1. gaseous Hdmpd, name: 2,4-dimethyl-1,3-pentadiene: ωB97M-V//ωB97X-D3(BJ) C 2p component of the MO emptied upon vertical ionization 90 %, H 1s component of the MO emptied upon vertical ionization 9 %, rms radius of the hole orbital for vertical ionization 2.0 Å
2. antiparallel bilayer of WSi2N4 on MoSi2N4 in AbBcBbA BaAcAaB stacking, stacking sequence read from the bottom up, capital letters denote anions, lattice-matched by strain: rev-vdW-DF2 with spin-orbit coupling (remark: not checked against measurements) VB edge position at Γ relative to E_vac on the upper side -5.369 eV, layer-projected weight of the valence band maximum (VBM) on layer 1 from the bottom 6 %, layer-projected weight of the valence band maximum (VBM) on layer 2 from the bottom 94 %, K-valley conduction band edge Ec relative to the vacuum level on the upper side -3.846 eV, projected weight of the lowest-energy conduction band state on layer 1 from the bottom 100 %, projected weight of the lowest-energy conduction band state on layer 2 from the bottom 0.00 %
3. amorphous Al2O3 bearing 7.2 OH groups per square nanometer, surface O atom (bonded to 2 Al, and to O of the adsorbate; 3.3 Å below the adsorbate-free surface's top heavy atom) beside adsorbed atomic O, coverage 0.90 × 10¹⁴ cm⁻²: PBEsol ΔSCF on r2SCAN+rVV10 geometries (remark: one small patch, and a learned potential made the glass; the surface is metastable, as it has a lower form; at best metastable, as a reacted form is lower; a bond of the surface opens; less sure, as electrons probably drifted into a level that the hole pulls down) O 1s XPS binding energy referred to the vacuum level of the surface before adsorption and calibrated to a single measured peak 537.96 eV, O 1s core-level shift with respect to the substrate line 1.91 eV
4. gaseous AsH(OMe), name: hydrido(methoxo)arsenic: PBE0-D3(BJ)//ωB97X-D3(BJ) (remark: not checked against measurements) VIE 8.20 eV, adiabatic ionization energy 8.01 eV, vertical electron affinity 0.69 eV, adiabatic electron affinity (AEA) 0.96 eV, vertical detachment energy of the anion 1.14 eV
5. bare RuAl(110), Cl atom (in Cl2Si; bonded to Si) of reacted SiCl4 (split into Cl2Si (on Ru) and 2 × Cl (on Al and Ru)), coverage 1.00 per nm²: r2SCAN ΔSCF on r2SCAN+rVV10 geometries (remark: not checked against measurements; other products may be lower) Cl 2p3/2 CLS vs. Si-bonded Cl in gas-phase SiCl4 (WF of the adsorbate-free surface added) -2.72 eV, Cl 2p3/2 initial-state shift vs. Si-bound Cl in SiCl4(g), adsorbate-free surface work function added -0.28 eV, screening term in ΔEB(Cl 2p3/2) relative to Si-bound Cl in SiCl4(g), with the adsorbate-free work function φ added to the Fermi-referenced EB -2.44 eV
6. Cu in Fm-3m, decohesion at a (111) layer of interstitial nitrogen atoms, 1 N per 4 primitive in-plane unit cells (planar density 4.52 × 10¹⁴ cm⁻²), electrically neutral cell, fracture plane between layers initially 2.06 Å apart: r²SCAN (remark: not checked against measurements) change in rigid work of separation per N atom relative to the pure crystal -0.28 eV, critical cleavage stress σc for rigid separation 21.8 GPa, relative change in maximum cleavage stress compared with the pristine crystal -2.2 %
7. gas-phase reaction HfCl3(O2CH) → HfHCl3 + CO2: ωB97M-V//PBE0-D3(BJ) in PySCF (remark: not checked against measurements) enthalpy of reaction at 298 K 181.4 kJ/mol
8. bare Co(0001), ordered monolayer of the alcohol C8H18O (R-OH → RO* + ½ H2, R = octyl), 4.76 molecules per nm², 1 per cell: r2SCAN+rVV10 on rev-vdW-DF2 geometries (remark: this kind of calculation missed its lab check; such changes were mostly too negative) change in work function after coating (Δφ) -2.12 eV
9. neutral Mg atom interacting with a neutral Ca atom in vacuum, lowest state identified, atoms colliding head-on, vs. initial relative kinetic energy: scalar-relativistic MP2 (remark: not checked against measurements) r_min(E = 30 eV) 1.261 Å, r_min(E = 100 eV) 0.915 Å, r_min(E = 300 eV) 0.629 Å, r_min(E = 1000 eV) 0.4178 Å, r_min(E = 3000 eV) 0.2555 Å
10. WSi2 in I4/mmm, C11b phase, tensile loading in the [100] direction with the other stresses relaxed, hydrostatic pressure fixed at 8 GPa, stress and strain measured from the hydrostatically loaded state: r²SCAN (remark: past the first instability in r2SCAN) minimum acoustic wave modulus ρv_min² (15% strain in tension) 25.7 GPa
11. beta-Si3N4 in P63/m, Sn on Si's site, charge -1, spin 1/2, about Cs symmetry, nucleus: Si with 4 N at 1.71 to 1.73 Å, 5.88 Å from the atom with the most spin, mean of 2 alike: r2SCAN on HSE06 geometries (remark: this charge is never the stable one; the isotropic part lacks core polarization) isotropic ²⁹Si hyperfine parameter A_iso -7.97 MHz, anisotropic HF interaction constant b for ²⁹Si (defined by A∥ = a + 2b) -0.34 MHz
12. monoclinic P21/c Hf0.5Zr0.5O2 with 6.25% cation-site Y doping and 1.56% of O sites vacant for charge compensation, epitaxially strained to the (001) plane of the polar phase at +2% biaxial strain, in its own lowest-energy orientation, single Hf15Zr15Y2O63 SQS: r²SCAN (remark: not checked against measurements) average low-frequency dielectric constant at constant strain 18.5, clamped static ε⊥ with the long axis and the twofold axis in-plane 20.6, one third of the trace of the optical dielectric tensor 4.60, smallest principal component of the clamped static dielectric tensor 16.0, intermediate principal static dielectric constant at constant strain 18.8, largest principal static relative permittivity ε^S 20.7
13. perovskite polymorph of BaTiO3, (001)-oriented film under -1% biaxial strain, space group Cm: r2SCAN+rVV10 (remark: not checked against measurements; functionals give different space groups) average Ba–ligand bond length 2.824 Å, shortest Ba–ligand distance 2.771 Å, Ba effective coordination number 11.9, maximum Ba displacement from the ideal position 0.10 Å, average Ti–ligand bond length 1.952 Å, shortest Ti–ligand distance 1.844 Å
14. a-InGaZnO4, In atom (bonded to 6 O; to 5 O without the defect; 3.77 Å from the defect) at an O vacancy holding one H (charge -1; as H on metal; the missing O was bonded to 2 In, 1 Ga and 1 Zn; nearest metals In at 1.6 Å, In at 2.0 Å, Zn at 2.2 Å, Ga at 3.3 Å and Ga at 3.4 Å): r²SCAN (remark: not checked against measurements; a learned potential made the glass; metals trap two of the electrons, and in HSE06 such forms are almost never as stable as charge +1; without the cell's charged background, about 0.2 eV higher per unit of positive charge; with the core hole its sign may differ) In 1s XPS binding energy shift (initial-state approximation) referenced to the mean of all In sites in the defect-free film 0.05 eV, defect-induced initial-state shift in the In 1s binding energy of the same atom 0.09 eV
15. a-InGaZnO (In:Ga:Zn = 3:1:1), In atom (neighbours O at 2.10, 2.18, 2.20 and 2.21 Å; nearest metal In at 3.09 Å; 1.87 Å from the defect) with the most spin in its sphere at an O vacancy (charge +1; the missing O was bonded to 3 In; nearest metals In at 1.9 Å, In at 2.1 Å, In at 2.7 Å, Zn at 3.2 Å and In at 3.6 Å): HSE06 on r2SCAN geometries (remark: a learned potential made the glass; this form is never the stable one in HSE06) Ns↑ − Ns↓ in the atom's PAW sphere 0.082 electrons, spin-up minus spin-down p occupancy of the atom's PAW sphere 0.074 electrons, d spin density integrated over the atom's PAW sphere 0.008 electrons
16. gas-phase dissociation GeCl2(py) → GeCl(py) + Cl, py: pyridine: PBE0-D3(BJ)//ωB97X-D3(BJ) (remark: not checked against measurements) dissociation energy at 0 K 3.94 eV